Simulation summary

[HSE06-D3(BJ)//r2SCAN+rVV10] alpha-AlF3 (01-12), 6-fold coordinated site, reaction Al* + 3 F* + Hacnac(g) → Al vacancy + AlF2(acnac)(g) + HF(g) (acnac = 4-iminopent-2-en-2-olate) at a top Al atom (originally bonded to 6 F), A = 1.92 nm² per surface cell (remark: r2SCAN+rVV10 missed its lab check on which materials etch): total reaction energy per atom removed = 4.21 eV
[ωB97M-V//r2SCAN+rVV10] F-terminated m-HfO2(-111) (18.3 F nm⁻²), reaction Hf* + 4 F* + 3 Hdmae(g) → Hf vacancy + HfF(dmae)3(g) + 3 HF(g) (dmae = 2-dimethylaminoethoxide) at a top Hf atom (originally bonded to 6 F; already out on the surface, 6.3 Å from its lattice site), rebuilt surface, 1.31 nm² simulation cell (remark: r2SCAN+rVV10 missed its lab check on which materials etch; the surface has many rebuilt forms, and lower ones may exist; the surface is metastable, as it has a lower form): total reaction energy per atom removed = 2.28 eV